CrLa3BeS7 (P63), neutral S vacancy (V_S) (site 2 of 3), 24-atom supercell, referenced to the pure elements; r²SCAN (remark: not the ground state); defect formation energy 3.19 eV
Al2Zn3Se6 (R3), S-on-Se substitution (S_Se) (site 1 of 4), sublattice concentration 1/24; DSH; calculated widest gap near the Fermi level 3.463 eV; calculated gap between filled and empty levels 3.463 eV
ScInGaAlO6 (R3); GGA-PBEsol; density 5.666 g/cm³; mean distance to the nearest neighbour 1.945 Å; lattice constant a 5.223 Å; lattice constant c 13.12 Å; mean distance from In to its 3 nearest neighbours 2.070 Å; mean distance from Sc to its 3 nearest neighbours 2.042 Å
Ge2TeS6 (C2/m); r2SCAN+rVV10; density 3.990 g/cm³; mean distance to the nearest neighbour 2.432 Å; lattice constant a 15.38 Å; lattice constant b 3.529 Å; lattice constant c 7.369 Å; β of the conventional cell 104.5 °